OFR2 gives Zr(Ti) (site 1 of 3) in HfTi₅N₅ (C2/m) (doped with 20% zirconium) a density of states within about 0.4 eV of the Fermi level of 0.437 states/eV per atom.
HSE06 hybrid DFT gives a neutral Sr interstitial in Ba3Sr2Ca (Cmmm) (24-atom cell) a density of states within about 0.4 eV of the Fermi level of 1.249 states/eV per atom.
DFT (PBEsol) predicts that Mg₂CoRhSi (Pmc2₁) has a density of states within about 0.4 eV of the Fermi level of 0.502 states/eV per atom and an energy of mixing from Mg2Co2Si and Mg2Rh2Si in the P4/mbm structure of 0.727 meV/atom.
rev-vdW-DF2 predicts that HfSeTe (Cm) has a density of states within about 0.4 eV of the Fermi level of 0.211 states/eV per atom.
HSE06 hybrid DFT gives Nb substituting for Ti in Ti4O5 (I4/m) (1 in 16) (remark: doubtful: the cell isn't fully relaxed) a density of states within about 0.4 eV of the Fermi level of 0.236 states/eV per atom.
DFT (PBEsol) predicts that Ta₂NbWIr (Fmm2) (remark: doubtful: it relaxed to a cell whose proportions differ from the given one's by over 8%) has a density of states within about 0.4 eV of the Fermi level of 0.624 states/eV per atom and an energy of mixing from Ta2W2Ir and Ta2Nb2Ir in the I4/mmm structure of -24.54 meV/atom.
r2SCAN+rVV10 gives neutral Hᵢ in PtPbAsO₆ (P312) (27 atoms/cell) a density of states within about 0.4 eV of the Fermi level of 0.264 states/eV per atom.
HSE06 hybrid DFT predicts that Ag3Sn (P63/mmc) has a density of states within about 0.4 eV of the Fermi level of 0.190 states/eV per atom.
HSE06 hybrid DFT gives Ag substituting for Zr in rock-salt ZrN (Fm-3m) (1 in 27) a density of states within about 0.4 eV of the Fermi level of 0.236 states/eV per atom.
rVV10 predicts that P(Se) (site 4 of 4) in 6R-TaSe₂ (R3m) (doped with 6.25% phosphorus) (remark: doubtful: the cells may differ in a second way, such as a distortion that only some of them made, so their differences needn't come from the stated change) has a density of states within about 0.4 eV of the Fermi level of 0.547 states/eV per atom.
HISS predicts that V₅Ru₆Zn (Cmmm) has a density of states within about 0.4 eV of the Fermi level of 0.692 states/eV per atom.
DFT-LDA predicts that Ge(C) in B₆C (R-3m) (site fraction 1/8) has a density of states within about 0.4 eV of the Fermi level of 0.126 states/eV per atom.
DFT (PBEsol) gives Co(Fe) in YFe₂O₄ (P2/m) (site fraction 1/8) a density of states within about 0.4 eV of the Fermi level of 0.473 states/eV per atom, a spin polarisation near the Fermi level of 3.80 %, a net spin moment of the cell of 1.009 μB and a largest spin moment on one atom of 3.454 μB.
r2SCAN+D3(BJ)-ATM gives S(O) (site 2 of 2) in 6H-BaRuO₃ (P6₃/mmc) (site fraction 1/18) a density of states within about 0.4 eV of the Fermi level of 0.650 states/eV per atom.
r2SCAN+D3(BJ) gives Si(Ge) (next to 3 Pd) in La₂PdCuGe₂ (P-6m2) (doped with 12.5% silicon) (remark: doubtful) a density of states within about 0.4 eV of the Fermi level of 0.526 states/eV per atom.
AM05 gives W(Pt) (site 3 of 3) in Pt₃Al (P4/mbm) (site fraction 1/24) (remark: doubtful: the cells may differ in a second way, such as a distortion that only some of them made, so their differences needn't come from the stated change) a density of states within about 0.4 eV of the Fermi level of 0.528 states/eV per atom.
HSE06 hybrid DFT gives Li(Co) in Ta₂Co (I4/mcm) (site fraction 1/8) a density of states within about 0.4 eV of the Fermi level of 0.667 states/eV per atom.
r2SCAN meta-GGA gives Nb(W) (next to 1 Ge and 9 Si) in ordered W₀.₇₅Mo₀.₂₅Ge₀.₂₅Si₁.₇₅ (Imm2) (site fraction 1/9) a density of states within about 0.4 eV of the Fermi level of 0.171 states/eV per atom.
r2SCAN meta-GGA gives neutral V(Pt) in Mo₅Pt₄ (I4/mmm) (27 atoms/cell) a density of states within about 0.4 eV of the Fermi level of 0.828 states/eV per atom.
r2SCAN+SOC gives neutral V(Au) in TiPtAuCu (I-4m2) (32 atoms/cell) a density of states within about 0.4 eV of the Fermi level of 0.582 states/eV per atom.
DFT (PBEsol) gives TiV3Mo4Pd4 (I4mm) a density of states within about 0.4 eV of the Fermi level of 0.815 states/eV per atom, a shear modulus (Hill average) of 81.21 GPa, a Young's modulus (Hill average) of 217.2 GPa, an energy of mixing from VMoPd and TiMoPd in the P4/nmm structure of -4.465 meV/atom, a Poisson's ratio (Hill average) of 0.337 and a longitudinal speed of sound in a polycrystal of 5.860 km/s.
HSE06 hybrid DFT predicts that Sb(Si) (4-fold site) in ScPt₂Si₂ (P4/nmm) (site fraction 1/16) has a density of states within about 0.4 eV of the Fermi level of 0.307 states/eV per atom.
rVV10 gives NbSnPt₂S₈ (C2/m) a density of states within about 0.4 eV of the Fermi level of 0.242 states/eV per atom.
HISS predicts that In substituting for Al (site 6 of 10) in AgAl5 (P3m1) (1 in 40) has a density of states within about 0.4 eV of the Fermi level of 0.311 states/eV per atom.